Computed values

## MoNi₃ deposited on InGaAs₂(001)
r2SCAN results
interfacial energy: 0.88 J/m^2

## NiSi deposited on c-BN(110)
r2SCAN results
interfacial energy: 3.95 J/m^2

## Ni2Ga3 on InP(110)
r2SCAN results
interfacial energy: 1.00 J/m^2

## ScRu on ZnO(000-1)
r2SCAN results
interfacial energy: -2.83 J/m^2

## PdSn deposited on CdTe(110)
r2SCAN results
interfacial energy: 0.71 J/m^2

## VIr deposited on β-Ga₂O₃(001)
r2SCAN results
interfacial energy: 0.12 J/m^2

## ScP deposited on 6H-SiC(0001)
r2SCAN results
interfacial energy: 1.94 J/m^2

## TaRh₃ deposited on GaAs(001)
r2SCAN results
interfacial energy: 0.71 J/m^2

## HfSi₂ deposited on Si(001), with segregated Ag
r2SCAN results
interfacial energy: 1.22 J/m^2

## YZn deposited on ZnS(001)
r2SCAN results
interfacial energy: -1.44 J/m^2

## HfB2 on AlGaAs2(110)
r2SCAN results
interfacial energy: 1.76 J/m^2

## NiAl deposited on H-terminated diamond(111)
r2SCAN results
interfacial energy: 0.90 J/m^2

## ZrAs deposited on ZnO(0001̄)
r2SCAN results
interfacial energy: -3.55 J/m^2

## Ho deposited on GaAs(110)
r2SCAN results
interfacial energy: -3.63 J/m^2

## AuPb3 on 3C-SiC(110)
r2SCAN results
interfacial energy: 2.26 J/m^2

## PtSn2 on InGaAs2(110)
r2SCAN results
interfacial energy: 0.71 J/m^2

## WP₂ deposited on β-Ga₂O₃(001)
r2SCAN results
interfacial energy: 1.69 J/m^2

## ZrNi₂Si₂ deposited on AlGaN₂(0001)
r2SCAN results
interfacial energy: 0.47 J/m^2

## Cr3Si on SiGe(110)
r2SCAN results
interfacial energy: 1.72 J/m^2

## NiAs2 on H-terminated diamond(110)
r2SCAN results
interfacial energy: 0.07 J/m^2

## Gd₃Si₅ deposited on 4H-SiC(0001̄)
r2SCAN results
interfacial energy: 1.67 J/m^2

## TiSi₂ deposited on CdSe(101̄0)
r2SCAN results
interfacial energy: 0.85 J/m^2

## TaC deposited on 3C-SiC(110)
r2SCAN results
interfacial energy: 2.06 J/m^2

## Rh₂P deposited on 3C-SiC(001)
r2SCAN results
interfacial energy: 1.45 J/m^2